Within MS2, Ti6MoW3Rh2 (No. 107) (remark: doubtful: it includes the strain energy of another functional's geometry) is found to have an E_mix (ref. Ti3Mo2Rh and Ti3W2Rh, both P4/mmm) of -0.170 meV atom⁻¹.

Ti3MoWRh (No. 139) was studied in MS2 (remark: doubtful: it includes the strain energy of another functional's geometry), where its E_mix (ref. Ti3Mo2Rh and Ti3W2Rh, both P4/mmm) equals 1.415 meV atom⁻¹.